According to r²SCAN+SOC, AlIn5SbAs5 (P1) (remark: doubtful: it includes the strain energy of another functional's geometry) has a ΔH$_{mix}$ relative to In$_{6}$SbAs$_{5}$ (Cm) and Al$_{6}$SbAs$_{5}$ (Cm) of 5.456 meV per atom.